Calculated properties

Experiment gives GeO2 (P3121) a = 4.972, c = 5.684 Å (trigonal, C8 type). DFT-PBE gives hexagonal germania a lattice parameter a of 5.090 angstrom and a unit-cell parameter c of 5.767 angstrom.
PBE+D3(BJ) predicts that the point defect Se_S (next to 3 Hf) in hafnium tin sulfide HfSnS4 in P-3m1 (1 in 16) has a lattice parameter a of 3.639 angstrom, a unit-cell parameter c of 11.63 angstrom, a mean dopant-site bond length (CN = 3) of 2.670 angstrom and a change in average atomic volume of 0.828 %.
DFT-PBEsol predicts that GaPN2O in Cm has a lattice parameter a of 5.346 angstrom, a cell length b of 8.782 angstrom, a unit-cell parameter c of 5.045 angstrom, a ρ of 4.060 g cm⁻³, an average nearest-neighbor distance of 1.653 angstrom and a conventional-cell β of 91.31 °.
DFT-r2SCAN predicts that Mn substituting for Cr in CuCrS2 in R3m (1 in 7) has a lattice parameter a of 3.525 angstrom, a unit-cell parameter c of 18.32 angstrom, a mean dopant-site bond length (CN = 7) of 2.517 angstrom and a change in average atomic volume of 0.625 %.